Simulation summary

Within DFT-LDA, stishovite (SiO2) (P42/mnm) is found to have an energy relative to the C2221 phase of -62.40 meV per atom.